Calculated properties

Co₃Ag₃SeS₅ (Cm, monoclinic); MACE-MPA-0+D3(BJ) (machine-learned potential) (remark: doubtful: the cell and its end members may not have kept one structure); mixing energy relative to AgCoS₂ and AgCoSe₂ in the R3̄m structure 4.590 meV atom⁻¹